DFT results

vdW-DF2 predicts that Cr substituting for In in wurtzite InAs (space group P63mc) (1 in 18) (remark: doubtful: it includes the strain energy of another functional's geometry) has a substitution energy of 0.85 eV.

r2SCAN+D3(BJ)+SOC predicts that a Bi atom occupying a Te lattice site (site 2 of 2) in ordered CdS0.25Te0.75 (space group Amm2, orthorhombic) (1-in-12 replacement) (remark: doubtful: it includes the strain energy of another functional's geometry) has a substitution energy of 2.05 eV.

r2SCAN+rVV10 gives a vanadium atom occupying a S lattice site in tavorite LiFeSO4F (1-in-4 replacement) (remark: doubtful: it includes the strain energy of another functional's geometry) a substitution energy of -3.87 eV.

HSE06+D3(BJ) predicts that Hf substituting for Ga in GaS (space group R-3m) (1 in 14) (remark: doubtful: it includes the strain energy of another functional's geometry) has a substitution energy of 1.01 eV.

hybrid DFT (HSE06) gives a Sn atom occupying a Sb lattice site in SrCu2AsSb (space group P4/nmm, tetragonal) (1-in-8 replacement) a substitution energy of 0.80 eV.

DFT (r2SCAN) predicts that a S atom occupying an O lattice site (site 2 of 2) in fergusonite LaNbO4 (1-in-16 replacement) (remark: doubtful: it includes the strain energy of another functional's geometry) has a substitution energy of 3.72 eV.

optB86b-vdW predicts that a Hf atom occupying an Ac lattice site in Na2AcBiSe4 (space group P2/m, monoclinic) (1-in-4 replacement) (remark: doubtful: it includes the strain energy of another functional's geometry) has a substitution energy of 2.18 eV.

PET-MAD-S 1.6 (machine-learned potential) predicts that a Si atom occupying a P lattice site (8-fold site) in monoclinic WP2 (1-in-24 replacement) has a substitution energy of -0.05 eV.